Computed values

According to r²SCAN+rVV10, CuLa2RbSe4 (space group Cmcm) has a mean Bader basin volume (Rb) of 27.6 Å³, a mean Bader basin volume (La) of 22.0 Å³, a mean Bader basin volume (Cu) of 15.6 Å³ and a mean Bader basin volume (Se) of 36.3 Å³.